DFT results

formula & space group & theory & shear modulus (Hill average) [GPa] & Young's modulus (Hill average) [GPa] & elastic constant C11 [GPa] & elastic constant C12 [GPa] & elastic constant C13 [GPa] & elastic constant C33 [GPa] \\
\hline
AlRe$_{8}$TiZr$_{2}$ & P3m1 & MACE-MPA-0 (machine-learned potential) & 76.51 & 210.0 & 397.9 & 228.3 & 204.3 & 396.6 \\